Computed values

With HSE06, we obtain for charge-compensated Sc-doped tetragonal ZrO₂ (P42/nmc) with Sc on 6.25% of cation sites and vacancies on 1.56% of O sites (0 GPa, Zr₃₀Sc₂O₆₃ quasirandom supercell, single configuration) (remark: the same calculation in r2SCAN+rVV10 missed its lab check) an orientationally averaged static dielectric constant, clamped cell of 47.6, a lowest eigenvalue of the clamped static dielectric tensor of 19.5, a middle eigenvalue of the static dielectric tensor at fixed strain of 60.2 and a highest principal component of the static clamped-strain permittivity of 63.2.
Calculations on monoclinic P21/c HfO₂ with 6.25% cation-site Y doping and 1.56% of O sites vacant for charge compensation (polar-phase (001) in-plane lattice, ε_∥ = +3%, this phase in its lowest-energy epitaxial orientation, single quasirandom Hf₃₀Y₂O₆₃ supercell) with r2SCAN (remark: not checked against measurements) yield an orientationally averaged static dielectric constant, clamped cell of 18.1, an ε_zz(0) at fixed strain, z along the film normal, long and twofold axes perpendicular to z of 19.7, a mean electronic dielectric constant of 4.47, a lowest eigenvalue of the clamped static dielectric tensor of 15.6, a middle eigenvalue of the static dielectric tensor at fixed strain of 18.9 and a highest principal component of the static clamped-strain permittivity of 19.8.
With r²SCAN+rVV10, we obtain for tetragonal (P42/nmc) Hf0.5Zr0.5O2 with Y on 12.5% of the cation sites and compensating vacancies on 3.12% of the O sites (clamped to the polar phase's (001) plane at -2% biaxial strain, in its own lowest orientation, one quasi-random Hf14Zr14Y4O62 cell) (remark: this method missed its lab check) an orientationally averaged static dielectric constant, clamped cell of 30.1, a static ε_33^S/ε_0 (axis 3 along both the film normal and the fourfold axis) of 23.2, a lowest eigenvalue of the clamped static dielectric tensor of 23.1, a middle eigenvalue of the static dielectric tensor at fixed strain of 32.0 and a highest principal component of the static clamped-strain permittivity of 35.1.
With r²SCAN+rVV10 with PBEsol's Born charges and ε∞, we obtain for the perovskite phase of LaAlO₃ ((001) thin film, 0% in-plane biaxial strain, C2/c, pseudocubic setting with a ≤ b, single domain, clamped cell, 0 K) (remark: not checked against measurements; its symmetry isn't settled) a mean static relative permittivity of 26.3, an out-of-plane static dielectric constant of 26.3, a static ε_r (E ∥ a) of 26.3, a zero-frequency dielectric constant for E ∥ b of 26.3 and a static permittivity parallel to the c axis of 26.3.
With r²SCAN+rVV10 with PBEsol's Born charges and ε∞, we obtain for TiO₂ in the rutile structure ((100) film strained 50% of the way to the lattice of SnO2, space group Pnn2, the ideal rutile cell's axes, single domain at 0 K and fixed strain) (remark: this method missed its lab check; the cell is polar, so this may be a frozen ferroelectric's response; undoped rutile TiO2 comes out much too soft) a mean static relative permittivity of 116, an out-of-plane static dielectric constant of 110, a static ε_r (E ∥ a) of 110, a zero-frequency dielectric constant for E ∥ b of 154 and a static permittivity parallel to the c axis of 84.6.
Calculations on vacancy-compensated Mg-doped Pca2₁ Hf₀.₅Zr₀.₅O₂, Mg on 3.12% of cation sites and vacancies on 1.56% of O sites ((001) film, -3% epitaxial strain, one Zr₁₆Hf₁₅MgO₆₃ SQS supercell) with r2SCAN (remark: not checked against measurements) yield an orientationally averaged static dielectric constant, clamped cell of 21.7, a static dielectric constant perpendicular to the film plane at constant strain of 24.8, a mean electronic dielectric constant of 4.83, an ε_a at fixed strain (static, long axis) of 18.5, a strain-clamped static dielectric constant ε_bb of 21.8 and a polar-axis (c) static dielectric constant, strain-clamped of 24.8.
Calculations on Zr-substituted perovskite SrTiO₃ (1 Zr on Ti sites per 4 formula units) (epitaxial (001) film, 0% misfit strain, single-domain P1 phase, pseudocubic frame with a ≤ b, at 0 K and constant strain) with LDA (remark: the same calculation in r2SCAN+rVV10 missed its lab check; for one orientation of the dopants; the cell is polar, so this may be a frozen ferroelectric's response; its symmetry isn't settled; omits the quantum motion that keeps real SrTiO3 non-polar) yield a mean static relative permittivity of 94.9, an out-of-plane static dielectric constant of 58.9, a static ε_r (E ∥ a) of 98.0, a zero-frequency dielectric constant for E ∥ b of 128 and a static permittivity parallel to the c axis of 58.8.
Calculations on perovskite BaZrO3 ((001) film at -2% biaxial strain, space group I4/mcm, pseudocubic axes a ≤ b, single domain at 0 K and fixed strain) with r²SCAN+rVV10 with PBEsol's Born charges and ε∞ (remark: not checked against measurements) yield a mean static relative permittivity of 40.3, an out-of-plane static dielectric constant of 56.0, a static ε_r (E ∥ a) of 32.5, a zero-frequency dielectric constant for E ∥ b of 32.5 and a static permittivity parallel to the c axis of 56.0.
With PBEsol, we obtain for vacancy-compensated La-doped Pca2₁ Hf₀.₅Zr₀.₅O₂, La on 6.25% of cation sites and vacancies on 1.56% of O sites ((001) film, -2% epitaxial strain, one Hf₁₅Zr₁₅La₂O₆₃ SQS supercell) (remark: not checked against measurements) an orientationally averaged static dielectric constant, clamped cell of 24.1, a static dielectric constant perpendicular to the film plane at constant strain of 27.1, a mean electronic dielectric constant of 5.31, an ε_a at fixed strain (static, long axis) of 20.7, a strain-clamped static dielectric constant ε_bb of 24.4 and a polar-axis (c) static dielectric constant, strain-clamped of 27.1.
With HSE06, we obtain for Y-doped monoclinic Hf₀.₅Zr₀.₅O₂ (P21/c) with 6.25% of cation sites doped, charge-compensating O vacancies on 1.56% of O sites and uncompensated O vacancies on a further 3.12% (0 GPa, Hf₁₅Zr₁₅Y₂O₆₁ quasirandom supercell, single configuration) (remark: not checked against measurements; only r2SCAN+rVV10 found the lowest electronic state) an orientationally averaged static dielectric constant, clamped cell of 18.6, a mean electronic dielectric constant of 4.74, a lowest eigenvalue of the clamped static dielectric tensor of 16.9, a middle eigenvalue of the static dielectric tensor at fixed strain of 18.7 and a highest principal component of the static clamped-strain permittivity of 20.2.
Calculations on monoclinic (P21/c) ZrO₂ where Gd and Ce occupy 12.5% and 6.25% of the cation sites and compensating vacancies occupy 3.12% of the O sites (0 GPa, Zr₂₆Gd₄Ce₂O₆₂ quasirandom supercell, single configuration) with PBEsol yield an orientationally averaged static dielectric constant, clamped cell of 21.3, a lowest eigenvalue of the clamped static dielectric tensor of 19.0, a middle eigenvalue of the static dielectric tensor at fixed strain of 21.3 and a highest principal component of the static clamped-strain permittivity of 23.6.
Calculations on vacancy-compensated Gd-doped Pca2₁ HfO₂, Gd on 12.5% of cation sites and vacancies on 3.12% of O sites ((111) film, -2% epitaxial strain, one Hf₂₈Gd₄O₆₂ SQS supercell) with PBEsol (remark: not checked against measurements) yield an orientationally averaged static dielectric constant, clamped cell of 22.2, a static dielectric constant perpendicular to the film plane at constant strain of 23.4, a mean electronic dielectric constant of 5.02, an ε_a at fixed strain (static, long axis) of 19.9, a strain-clamped static dielectric constant ε_bb of 23.3 and a polar-axis (c) static dielectric constant, strain-clamped of 23.4.
Calculations on monoclinic (P21/c) ZrO2 with La on 12.5% of the cation sites and compensating vacancies on 3.12% of the O sites, with the dopants clustered on neighbouring sites (stress-free, Zr28La4O62 cell) with LDA (remark: a more distorted form of the stress-free monoclinic phase is lower) yield an orientationally averaged static dielectric constant, clamped cell of 22.0, a lowest eigenvalue of the clamped static dielectric tensor of 19.3, a middle eigenvalue of the static dielectric tensor at fixed strain of 22.5 and a highest principal component of the static clamped-strain permittivity of 24.3.
Calculations on rutile TiO2 with 1 Mg for Ti and 1 interstitial Mg in 8 formula units (lowest arrangement found, stress-free, space group P1, the ideal rutile cell's axes a ≤ b, single domain at 0 K and fixed strain) with PBEsol (remark: the same calculation in r2SCAN+rVV10 missed its lab check; undoped rutile TiO2 comes out much too soft) yield a mean static relative permittivity of 38.0, a static ε_r (E ∥ a) of 29.5, a zero-frequency dielectric constant for E ∥ b of 30.3 and a static permittivity parallel to the c axis of 54.3.
Calculations on charge-compensated Al-doped tetragonal Hf₀.₅Zr₀.₅O₂ (P42/nmc) with Al on 6.25% of cation sites and vacancies on 1.56% of O sites (polar-phase (111) in-plane lattice, ε_∥ = +2%, this phase in its lowest-energy epitaxial orientation, single quasirandom Hf₁₅Zr₁₅Al₂O₆₃ supercell) with LDA (remark: the same calculation in r2SCAN+rVV10 missed its lab check; the tetragonal cell is distorted, and is tetragonal only on average) yield an orientationally averaged static dielectric constant, clamped cell of 38.4, a static permittivity normal to the film at fixed strain, with its fourfold axis at about 55° to the film's normal of 34.0, a lowest eigenvalue of the clamped static dielectric tensor of 19.2, a middle eigenvalue of the static dielectric tensor at fixed strain of 44.8 and a highest principal component of the static clamped-strain permittivity of 51.2.
Calculations on scandium- and tantalum-doped TiO₂ anatase (2 Sc and 2 Ta in place of titanium in 8 formula units) (space group P-1, lowest-energy configuration sampled, fully relaxed at zero pressure, a ≤ b in the parent anatase frame, single domain, strain held fixed, 0 K) with PBEsol (remark: the same calculation in r2SCAN+rVV10 missed its lab check) yield a mean static relative permittivity of 43.1, a static ε_r (E ∥ a) of 54.7, a zero-frequency dielectric constant for E ∥ b of 54.1 and a static permittivity parallel to the c axis of 20.4.
Calculations on orthorhombic Pca2₁ Hf₀.₅Zr₀.₅O₂ ((111) film, +3% epitaxial strain, one Hf₁₆Zr₁₆O₆₄ SQS supercell) with r2SCAN (remark: not checked against measurements) yield an orientationally averaged static dielectric constant, clamped cell of 29.3, a static dielectric constant perpendicular to the film plane at constant strain of 27.1, a mean electronic dielectric constant of 4.84, an ε_a at fixed strain (static, long axis) of 21.7, a strain-clamped static dielectric constant ε_bb of 32.1 and a polar-axis (c) static dielectric constant, strain-clamped of 34.2.
Calculations on P42/nmc-phase ZrO₂ with 6.25% Si cation substitution and uncompensated vacancies on 1.56% of the O sites (0 GPa, Zr₃₀Si₂O₆₃ quasirandom supercell, single configuration) with r2SCAN (remark: the same calculation in r2SCAN+rVV10 missed its lab check; the tetragonal cell is distorted, and is tetragonal only on average) yield an orientationally averaged static dielectric constant, clamped cell of 45.3, a lowest eigenvalue of the clamped static dielectric tensor of 21.5, a middle eigenvalue of the static dielectric tensor at fixed strain of 46.5 and a highest principal component of the static clamped-strain permittivity of 67.9.
Calculations on a superlattice of alternating (110) layers of perovskite SrTiO₃ and BaZrO₃ (2 and 2 cation planes in turn, stress-free, space group P2, pseudocubic axes a ≤ b, single domain at 0 K and fixed strain) with PBEsol (remark: the same calculation in r2SCAN+rVV10 missed its lab check; the cell is polar, so this may be a frozen ferroelectric's response; omits the quantum motion that keeps real SrTiO3 non-polar) yield a mean static relative permittivity of 72.9, a static ε_r normal to the layers of 67.0, a static ε_r (E ∥ a) of 88.1, a zero-frequency dielectric constant for E ∥ b of 95.1 and a static permittivity parallel to the c axis of 35.6.
With LDA, we obtain for charge-compensated Co-doped tetragonal ZrO₂ (P42/nmc) with Co on 3.12% of cation sites and vacancies on 1.56% of O sites (0 GPa, Zr₃₁CoO₆₃ quasirandom supercell, single configuration) (remark: the same calculation in r2SCAN+rVV10 missed its lab check) an orientationally averaged static dielectric constant, clamped cell of 39.3, a lowest eigenvalue of the clamped static dielectric tensor of 21.2, a middle eigenvalue of the static dielectric tensor at fixed strain of 47.8 and a highest principal component of the static clamped-strain permittivity of 48.8.
With r2SCAN, we obtain for Si/Ce co-doped tetragonal HfO₂ (P42/nmc) with 6.25% Si and 6.25% Ce on the cation sites (0 GPa, Hf₂₈Si₂Ce₂O₆₄ quasirandom supercell, single configuration) (remark: the same calculation in r2SCAN+rVV10 missed its lab check; the tetragonal cell is distorted, and is tetragonal only on average; the cell is held, and may deform if free; linear only in small fields) an orientationally averaged static dielectric constant, clamped cell of 39.6, a lowest eigenvalue of the clamped static dielectric tensor of 19.3, a middle eigenvalue of the static dielectric tensor at fixed strain of 45.4 and a highest principal component of the static clamped-strain permittivity of 54.0.
Calculations on charge-compensated Er-doped tetragonal ZrO₂ (P42/nmc) with Er on 6.25% of cation sites and vacancies on 1.56% of O sites (polar-phase (111) in-plane lattice, ε_∥ = -2%, this phase in its lowest-energy epitaxial orientation, single quasirandom Zr₃₀Er₂O₆₃ supercell) with PBEsol (remark: the same calculation in r2SCAN+rVV10 missed its lab check) yield an orientationally averaged static dielectric constant, clamped cell of 38.0, a static permittivity normal to the film at fixed strain, with its fourfold axis at about 55° to the film's normal of 44.7, a lowest eigenvalue of the clamped static dielectric tensor of 21.9, a middle eigenvalue of the static dielectric tensor at fixed strain of 37.8 and a highest principal component of the static clamped-strain permittivity of 54.3.
Calculations on polar orthorhombic (Pca21) HfO2 with Al on 6.25% of the cation sites and compensating vacancies on 1.56% of the O sites ((001) film at -2% biaxial strain, one quasi-random Hf30Al2O63 cell) with LDA (remark: not checked against measurements) yield an orientationally averaged static dielectric constant, clamped cell of 21.9, a static dielectric constant perpendicular to the film plane at constant strain of 25.2, a mean electronic dielectric constant of 5.07, an ε_a at fixed strain (static, long axis) of 18.4, a strain-clamped static dielectric constant ε_bb of 21.9 and a polar-axis (c) static dielectric constant, strain-clamped of 25.2.
Calculations on P42/nmc Hf₀.₅Zr₀.₅O₂ containing 3.12% uncompensated V_O per O site (polar-phase (111) in-plane lattice, ε_∥ = +2%, this phase in its lowest-energy epitaxial orientation, single quasirandom Hf₁₆Zr₁₆O₆₂ supercell) with r2SCAN (remark: the same calculation in r2SCAN+rVV10 missed its lab check; the tetragonal cell is distorted, and is tetragonal only on average) yield an orientationally averaged static dielectric constant, clamped cell of 33.1, a static permittivity normal to the film at fixed strain, with its fourfold axis at about 55° to the film's normal of 31.8, a lowest eigenvalue of the clamped static dielectric tensor of 19.0, a middle eigenvalue of the static dielectric tensor at fixed strain of 38.6 and a highest principal component of the static clamped-strain permittivity of 41.8.